{"formula": "rhombohedral HgSiCl₆", "sg": "R-3", "xc": "GLLB-SC", "hole eff. mass (directional harmonic avg.) [m₀]": 1.504}
{"formula": "Cu2HgSiS2TeSe", "sg": "P1", "case": "-3% biaxial strain in the (001) plane", "xc": "GGA-PBEsol", "remark": "doubtful", "hole eff. mass (directional harmonic avg.) [m₀]": 0.563}
{"formula": "trigonal Mn₂PbF₆", "sg": "P-31m", "xc": "r2SCAN+rVV10", "remark": "doubtful", "hole eff. mass (directional harmonic avg.) [m₀]": 3.087}
{"formula": "LaInSe3", "sg": "R3m", "xc": "rev-vdW-DF2", "hole eff. mass (directional harmonic avg.) [m₀]": 0.779, "Hill shear modulus [GPa]": 14.34, "polycrystalline Young's modulus (Hill) [GPa]": 37.47, "C11 [GPa]": 64.39, "C12 [GPa]": 24.28}
{"formula": "cubic ScCa₂AsO₆", "sg": "Fm-3m", "xc": "r²SCAN", "remark": "doubtful", "hole eff. mass (directional harmonic avg.) [m₀]": 1.177}
{"formula": "monoclinic C₈H₂₀AuF₆N₄P", "sg": "C2/m", "case": "at 3 GPa", "xc": "r2SCAN+D3(BJ)", "remark": "doubtful", "hole eff. mass (directional harmonic avg.) [m₀]": 2.674}
{"formula": "monoclinic CdAg₂SiS₃Te", "sg": "Cm", "case": "+2.4% biaxial strain in the (001) plane, other dimensions held", "xc": "r²SCAN", "hole eff. mass (directional harmonic avg.) [m₀]": 0.835, "total energy per atom referenced to zero strain [meV atom⁻¹]": 8.905, "average in-plane stress (tensile positive) [GPa]": 2.462}
{"formula": "HgB2GeO6", "sg": "R-3", "case": "-0.75% biaxial strain in the (11-20) plane", "xc": "r²SCAN", "remark": "doubtful", "hole eff. mass (directional harmonic avg.) [m₀]": 1.709}
{"formula": "monoclinic Al₅GaP₄As₂", "sg": "Cm", "case": "-2% biaxial strain in the (001) plane", "xc": "GGA-PBEsol", "hole eff. mass (directional harmonic avg.) [m₀]": 0.358, "total energy per atom referenced to zero strain [meV atom⁻¹]": 7.933, "average in-plane stress (tensile positive) [GPa]": -3.028}
{"formula": "PbFI", "case": "sheet", "xc": "GGA-PBEsol", "remark": "doubtful", "hole eff. mass (directional harmonic avg.) [m₀]": 0.464}
{"formula": "triclinic ordered AgCd₀.₅Zn₁.₅GaS₄", "sg": "P1", "case": "+3% uniaxial strain along [010], other dimensions held", "xc": "GGA-PBEsol", "hole eff. mass (directional harmonic avg.) [m₀]": 0.444, "total energy per atom referenced to zero strain [meV atom⁻¹]": 5.569, "applied uniaxial stress (σ > 0 for tension) [GPa]": 3.046}
{"formula": "triclinic C₆Al₂Cl₁₀N₂S₄", "sg": "P-1", "case": "at 4.5 GPa", "xc": "r2SCAN+rVV10", "remark": "doubtful: the cell isn't fully relaxed", "hole eff. mass (directional harmonic avg.) [m₀]": 4.213}